When B4TeO8 (space group C2/c) is calculated with r2SCAN, the bulk modulus is 138 GPa.